Simulation summary

Task: estimate the rev-vdW-DF2 result for an ordered monolayer of the silanetriol C6H7F9O3Si (O-H* + R-Si(OH)3 → O-Si(OH)2R* + H2O, R = 1H,1H,2H,2H-perfluorohexyl) on (101) surface of α-cristobalite SiO<sub>2</sub> with a single-silanol density of 4.9 nm⁻² (2.45 × 10¹⁴ molecules/cm², 1 per cell) (remark: this kind of calculation missed its lab check; such changes were mostly too negative; the silanes aren't cross-linked).
Answer: surface-dipole contribution to the work function change on coating (vacuum-level step, no band bending) 0.72 eV

Task: estimate the transition-state theory on HSE06-D3(BJ)//r2SCAN+rVV10 (no better than guessing on published processes) result for the initial uptake of tetrakis(dimethylamido)titanium with no inhibitor on natively oxidized Cu (modeled by Cu<sub>2</sub>O(100), 5.6 μ-OH/nm²) vs amorphous SiO<sub>2</sub> (4.1 OH/nm²) (precursor partial pressure 10 Pa) (remark: r2SCAN+rVV10 missed its lab check on sticking probabilities; first steps on ideal surfaces, not a film's selectivity; one patch of a glass that a learned potential made; the slab has a lower form; this approach missed its lab check on selectivity; uptake on SiO2 may be too high).
Answer: log10(rate on oxidised Cu / rate on SiO<sub>2</sub>) at 150 °C 0.0, log10(rate on oxidised Cu / rate on SiO<sub>2</sub>) at 250 °C 0.0 and log10(rate on oxidised Cu / rate on SiO<sub>2</sub>) at 350 °C 0.1

Task: estimate the HSE06 on r2SCAN+rVV10 geometries result for HfO<sub>2</sub> (Pca2₁) (polar-phase (011) in-plane lattice, ε<sub>∥</sub> = -1%, this phase in its lowest-energy epitaxial orientation) (remark: not checked against measurements).
Answer: theoretical band gap 6.2 eV

Q: What does r2SCAN+rVV10 give for MeOH adsorbed on W(110), with half a layer of O in threefold hollows (2×1) (adsorbed as the whole molecule, 0.88 per square nanometre)?
A: The shortest bond from adsorbate O to surface W is 2.26 angstrom, the largest change in d(C–O) from the free to the adsorbed molecule is 0.023 angstrom, the largest change in d(O–H) from the free to the adsorbed molecule is 0.015 angstrom and the largest change in d(C–H) from the free to the adsorbed molecule is -0.005 angstrom.

Task: estimate the transition-state theory with Eckart tunneling on PBE0-D3(BJ)//ωB97X-D3(BJ) result for the gas-phase abstraction TiCpCl3 + SiH3 → TiCpCl2 + SiH3Cl (remark: not checked against measurements; overstated, as the saddle lies below the reactants).
Answer: log₁₀ of the second-order rate constant (cm³ molecule⁻¹ s⁻¹) in the infinite-pressure limit at 100 °C -13.2, log₁₀ of the second-order rate constant (cm³ molecule⁻¹ s⁻¹) in the infinite-pressure limit at 200 °C -13.4, log₁₀ of the second-order rate constant (cm³ molecule⁻¹ s⁻¹) in the infinite-pressure limit at 300 °C -13.5 and log₁₀ of the second-order rate constant (cm³ molecule⁻¹ s⁻¹) in the infinite-pressure limit at 400 °C -13.6

Task: estimate the r2SCAN meta-GGA result for interstitial Ta in cubic SrTiO3 [Pm-3m].
Answer: distance between Ta and its nearest neighbor O in the +5 charge state 1.83 angstrom and distance between Ta and its nearest neighbor O in the +4 charge state 1.85 angstrom

Q: What does r2SCAN with HSE06 band edges give for a C<sub>O</sub> center in α-Ga<sub>2</sub>O<sub>3</sub> (remark: an unsure finite-size correction; the host's gap may be too narrow)?
A: The (4+/2+) thermodynamic transition level above the valence band edge is 2.58 eV and the (4+/2+) thermodynamic transition level below the conduction band edge is 2.06 eV.

Task: estimate the ωB97M-V/SMD//B3LYP-D4 with no outer waters and a literature proton hydration energy result for the aqueous equilibrium [Fe(NH3)(H2O)5]³⁺ ⇌ [Fe(NH3)(OH)(H2O)4]²⁺ + H⁺ (remark: this method missed its lab check; the method's mean absolute error on like measurements is 4.1 log units).
Answer: dissociation constant (pKa, 25 °C) -7.3 and standard Gibbs free energy change for the reaction at 25 °C -41.6 kJ/mol

Q: What does r2SCAN+rVV10 give for the band of the bend of CH bonded to three C (mixed with the umbrella of CH3 bonded to Si; 7 modes per cell) at the reacting site after the step C-H* + SiMe3(NMe2) → C-SiMe3* + HNMe2 on diamond(111) with one C–H bond at each surface C atom (in-plane cell area of 0.9 nm²) (remark: the product may have lower forms)?
A: The intensity-weighted centroid of the harmonic frequencies is 1270 1/cm and the harmonic wavenumber ν̃ of the deuterated analogue (D instead of H) is 1062 1/cm.

Task: estimate the rev-vdW-DF2 result for the TaN(10-11) surface reaction Ta(CH<sub>3</sub>O)<sub>3</sub>(NH<sub>3</sub>)* → Ta(CH<sub>3</sub>O)<sub>3</sub>(NH<sub>2</sub>)* + H* (ε phase, N-terminated slab) (remark: this method puts whole depositions too far uphill).
Answer: reaction energy with each species adsorbed separately -1.69 eV

Q: What does CCSD(T)//PBE0-D3(BJ) give for the gas-phase reaction Ir(Me-amd)(C2H4)2 → Ir(Me-amd)(C2H4) + C2H4 (Me-amd: N,N'-dimethylacetamidinato) (remark: not checked against measurements)?
A: The ΔH<sub>diss</sub>(298 K) of the bond is 211.6 kJ/mol.

Q: What does r2SCAN meta-GGA give for an O atom (bonded to 1 In, 1 Ga and 2 Zn; to 1 In, 1 Ga and 1 Zn without the defect; 3.71 Å from the defect) at an O vacancy holding one H (charge +1; as H on metal; the missing O was bonded to 1 Ga and 2 Zn; nearest metals Zn at 1.8 Å, Zn at 2.6 Å, Ga at 3.5 Å, Zn at 3.6 Å and Zn at 3.6 Å) in amorphous InGaZnO4 (remark: such values missed their lab check; a learned potential made the glass; includes a lasting rearrangement of the glass)?
A: The ¹⁷O C_Q is 3.14 MHz and the quadrupolar asymmetry parameter η<sub>Q</sub> is 0.87.

Q: What does r2SCAN meta-GGA give for the P42/mnm phase of SnO<sub>2</sub> in which hafnium substitutes for 2.08% of the tin atoms (5.7×10²⁰ dopants per cm³) (neutral dopants on a regular lattice, r2SCAN cell of the dopant-free crystal, SOC off) (remark: not checked against measurements)?
A: The VBM shift upon doping, with host-core alignment is 0.000 eV, the unfolded spectral weight of the valence band maximum is 100 %, the Hf contribution to the valence band maximum is 0.0 %, the conduction-band shift ΔE<sub>c</sub> relative to the undoped crystal, aligned at the host cores is 0.077 eV, the band-unfolding weight of the CBM state is 98 % and the Hf character of the CBM is 0.4 %.

Task: estimate the ωB97M-V//ωB97X-D3(BJ) result for the gas-phase dissociative ionization e⁻ + Te(NMe2)2 → Te(NMe2) + NMe2⁺ + 2 e⁻ (remark: not checked against measurements; a ground state's spin is unsure; the ion is taken intact, though it has a lower isomer).
Answer: thermochemical onset at 0 K 10.55 eV

Q: What does DFT (PBEsol) give for Ga<sub>0.75</sub>Sc<sub>0.25</sub>N in the wurtzite structure with 2.08% of its cations and 2.08% of its nitrogen atoms removed to form compensating vacancies (zero stress, single Ga<sub>35</sub>Sc<sub>12</sub>N<sub>47</sub> SQS, monodomain state) (remark: not checked against measurements)?
A: The 33 component of the piezoelectric stress tensor e is 1.36 C/m2, the 31 component of the piezoelectric stress tensor e is -0.38 C/m2, the 15 component of the piezoelectric stress tensor e is -0.25 C/m2 and the effective piezoelectric stress coefficient e<sub>31</sub>,f of a clamped film is -0.94 C/m2.

Q: What does ωB97X-D3(BJ) give for gaseous nBuNH2⁺ (doublet, cation of: butylamine)?
A: The zero-point energy is 4.042 eV.

Q: What does ωB97M-V//ωB97X-D3(BJ) give for the gas-phase dissociative electron attachment e⁻ + Hf(MeCp)Me(OMe) → HfMe(OMe)⁻ + MeCp (remark: not checked against measurements)?
A: The thermochemical onset at 0 K is 4.13 eV.

Task: estimate the PBE0-D3(BJ) result for the gas-phase reaction Hf(OEt)4 + H2O → Hf(OH)(OEt)3 + EtOH (remark: not checked against measurements).
Answer: ΔrH(298 K) 10.1 kJ/mol and entropy of reaction at 298 K and 1 bar 13 J/(mol K)

Task: estimate the harmonic transition-state theory on rev-vdW-DF2 result for the H-transfer step from adsorbed SiH<sub>2</sub>F<sub>2</sub> to the Mo(111) surface, SiH<sub>2</sub>F<sub>2</sub>* → SiHF<sub>2</sub>* + H* (remark: this method missed its lab check on barriers; it probably has a faster way to split).
Answer: log10(k<sub>f</sub>/s⁻¹) at 200 °C 12.6, log10(k<sub>f</sub>/s⁻¹) at 300 °C 12.7, log10(k<sub>f</sub>/s⁻¹) at 400 °C 12.7, log10 k<sub>b</sub> (s⁻¹ per site, unit coverages) at 300 °C 2.6 and log10 of the reaction probability per incident gas molecule at 300 °C 0.0

Task: estimate the HSE06 on r2SCAN+rVV10 geometries result for a bilayer of α-In2Se3-type Ga2S3 (fourfold side down) in AbBcA BaAcB stacking (stacking order: bottom → top, anions: uppercase) (remark: not checked against measurements).
Answer: theoretical band gap 1.1 eV

Task: estimate the transition-state theory on rev-vdW-DF2//r2SCAN+rVV10 result for the reaction HfCl4 → HfCl3* + Cl* at a full inhibitor layer of trichloro(propyl)silane (bound by Si(nPr)Cl3 → SiC3H7Cl* + 2 Cl*; 1.3 per nm²) on bare Ru(0001) (1.57 nm² cell, gas at 10 Pa) (remark: not checked against measurements; a higher saddle may lie on the way; the inhibitors move aside, over an unknown barrier; the product can fall back, so it assumes a further step that takes 1 s; with estimated vibrations).
Answer: log10(net TOF / s⁻¹) at 150 °C, without competing reactions 4.1, log10(net TOF / s⁻¹) at 250 °C, without competing reactions 3.8 and log10(net TOF / s⁻¹) at 350 °C, without competing reactions 3.5

Task: estimate the HSEsol result for an Al<sub>Sn</sub> center in tetragonal rutile SnO<sub>2</sub> (charge-state-specific ground-state geometry) (remark: the supercell may bias an open shell's anisotropy; not checked against measurements).
Answer: slope of the defect formation energy versus biaxial strain in the (001) plane (tensile positive) for charge state 0 82 meV/% and slope of defect formation energy vs. axial tensile strain, uniaxial stress in the [100] direction, q = 0 16 meV/%

Q: What does LC-ωPBE-D3(BJ)/SMD//B3LYP-D4 give for Si–O scission (cluster: Si(CH<sub>3</sub>)<sub>3</sub>-OSiH<sub>3</sub>, model for: low-k OSG, etchant: aq. H<sub>2</sub>F<sub>3</sub>⁻) (3 additional explicit water molecules, 1 M etchant, associative pathway, not the lowest path found) (remark: this method missed its lab check)?
A: The Gibbs free energy of activation ΔG‡ at 25 °C for the greatest climb from the reactants or any previously reached minimum is 87.5 kJ/mol.

Q: What does rev-vdW-DF2//r2SCAN+rVV10 give for the reaction HCl(g) → Cl(surface) + 1/2 H2(g) on Cl-terminated Si(111) (one Cl per top Si atom) with 3.5 Cl per nm² additionally adsorbed (surface area of 1.15 nm² per cell) (remark: r2SCAN+rVV10 missed its lab check on metals; a rebuilt layer, which a real surface needn't reach)?
A: The mean differential reaction energy over the range from zero to this coverage is 0.08 eV.